First-principles data

When a Ga vacancy near the interface of Al2SiO5 on GaN(0001) (4.1 Å into the GaN from interface 2, the N face, (000-1), of GaN against Al2SiO5, at a site bonded to 4 N) is calculated with HSE06 (remark: one site in one model; a nearby site is lower; a lower state of another sort isn't counted; this method missed its lab check), the vertical level above valence band of GaN (charge -2 to -3) is 3.09 eV, the relaxation energy after the vertical transition (charge -2 to -3) is 0.80 eV, the vertical level above valence band of GaN (charge -3 to -2) is 1.71 eV, the relaxation energy after the vertical transition (charge -3 to -2) is 0.58 eV and the mass-weighted displacement ΔQ between the charge states (-2/-3) is 2.2 amu^½ Å.
We ran HSE06 on an N vacancy near the interface of Si3N4 on GaN(1-100) (0.5 Å into the GaN from interface 2, at a site bonded to 3 Ga + 1 Si) (remark: one site in one model; one charge is only metastable; this method missed its lab check; includes rebonding) and found that its vertical level above valence band of GaN (charge -2 to -1) is 2.82 eV, its relaxation energy after the vertical transition (charge -2 to -1) is 1.40 eV and its mass-weighted displacement ΔQ between the charge states (-1/-2) is 6.6 amu^½ Å.
When an N vacancy in the interfacial region of pseudomorphic Al0.5Ga0.5N on GaN(0001) (d = 3.6 Å from interface 2 into GaN, (000-1) N-face of GaN abutting Al0.5Ga0.5N, NN: 4 Ga) is calculated with HSE06 (remark: one site in one model; this method missed its lab check), the vertical level above valence band of GaN (charge 0 to -1) is 3.90 eV, the relaxation energy after the vertical transition (charge 0 to -1) is 0.73 eV, the vertical level above valence band of GaN (charge -1 to 0) is 2.38 eV, the relaxation energy after the vertical transition (charge -1 to 0) is 0.79 eV and the mass-weighted displacement ΔQ between the charge states (0/-1) is 3.0 amu^½ Å.
When a Ga vacancy near the interface of HfO2 on GaN(0001) (6.1 Å into the GaN from interface 1, the Ga face, (0001), of GaN against HfO2, at a site bonded to 4 N) is calculated with HSE06 (remark: one site in one model; a metastable level; not converged with the cell's size; this method missed its lab check; includes rebonding), the vertical level above valence band of GaN (charge -2 to -3) is 2.79 eV, the relaxation energy after the vertical transition (charge -2 to -3) is 1.08 eV, the vertical level above valence band of GaN (charge -3 to -2) is 1.10 eV, the relaxation energy after the vertical transition (charge -3 to -2) is 0.61 eV and the mass-weighted displacement ΔQ between the charge states (-2/-3) is 11.3 amu^½ Å.